Formula	Space group	System	Method	Remark	Result	lab value
W2CoB2	Immm	-	r²SCAN+rVV10	-	crystallographic density Dx 14.74 g/cm³; formation energy with respect to competing phases -17 meV per atom; cohesion energy 7.29 eV atom⁻¹; DOS(EF) 0.47 per eV per atom	-
cubic double perovskite Ba2MgWO6	-	(110)-oriented surface	r²SCAN	-	VBM depth below vacuum 5.74 eV	-
Ca2InSn	Amm2	-	r²SCAN	-	rigidity modulus 27 GPa; elastic modulus 66 GPa	-
Y2Ge3O9	P6_3/m	-	r²SCAN	-	static k value 8.9	-
Co14Cu	P4_2/mnm	-	r²SCAN	-	cell volume per atom 10.9 Å³/atom	-
Ca3Ni3Cu	Cmcm	-	r²SCAN	-	net magnetization 0.00 μB/atom	-
Ba2VS4	Pnma	-	a learned potential, on slabs that it relaxed and DFT didn't	-	area-weighted surface energy of the Wulff shape (MLIP-relaxed slabs, no DFT relaxation) 0.492 J m-2; percentage area of the dominant form in the equilibrium habit, from slabs optimised with a machine-learned interatomic potential and not DFT 26 %; flatness of the Wulff construction from slabs optimized with a machine-learned interatomic potential and not with DFT 1.07; equilibrium morphology elongation (slabs optimised with an ML potential, not with DFT) 1.17; sphericity of the equilibrium crystal shape from slabs relaxed with a machine-learning potential rather than DFT 0.92	-
Cs3Te2S	P31m	-	r²SCAN+rVV10	-	crystallographic density Dx 4.01 g/cm³; cohesion energy 2.80 eV atom⁻¹	-
Sc6Se2S3	C2/m	-	PBEsol	-	crystallographic density Dx 4.13 g/cm³; formation energy with respect to competing phases 46 meV per atom; DOS(EF) 0.46 per eV per atom	-
A15 Nb3Rh	-	interstitial He atom	r²SCAN	in a cell of 16 atoms	binding energy of a single interstitial He atom -3.66 eV; V(host + one He atom) − V(host) 5.3 Å^3	-
1T-TaTe2	P-3m1	-	rev-vdW-DF2	-	crystallographic density Dx 9.01 g/cm³; DOS(EF) 0.65 per eV per atom	TaTe2 (monoclinic, C2/m): density 9.4 g/cm³ (298 K)
Ba2Sr2Bi2S	I4/mmm	-	r²SCAN+rVV10	-	net magnetization 0.00 μB/atom	-